Calculated properties

compound; system; functional; remark; C_Q(¹⁷O) [MHz]
melt-quenched amorphous InGaZnO4 (quench rate 270 K/ps); "O atom (bonded to 1 Ga and 3 Zn; 3.63 Å from the defect) at an O vacancy holding one H (charge -1; as H on metal; the missing O was bonded to 2 In and 1 Ga; nearest metals Zn at 1.7 Å, In at 2.0 Å, In at 2.5 Å, Zn at 3.0 Å and Ga at 3.5 Å)"; HSE06 on r2SCAN geometries; "such values missed their lab check; a learned potential made the glass; it may ionize in a larger cell; metals trap two of the electrons, and in HSE06 such forms are almost never as stable as charge +1"; -2.97